Computed values

crystal  case  theory  remark  energy of co-adsorption of both molecules prior to reaction (exothermic negative) [eV]
α-cristobalite SiO2(101) with 4.9 single silanols per nm²  etch step (*O)SiF2(CH3) + HF(g) + NH3(g) → *OH + NH3(g) + SiF3(CH3)(g) (HF breaking the last Si-O back bond, with NH3 as the proton's relay), 1.63 nm² cell  RPBE//r²SCAN+rVV10  not checked against measurements; a proton is already shared or passed in the adsorbed state  -1.00